Computed values

Calculations on Ge1 Sb3 Ti5 in P63/mcm, No. 193 with DFT (r2SCAN) yield an interband ε2 (0.5 eV) of 68, an interband ε2 (0.75 eV) of 57, an interband ε2 (1 eV) of 46, an interband ε2 (1.25 eV) of 30, an interband ε2 (1.5 eV) of 21 and an interband ε2 (2 eV) of 16.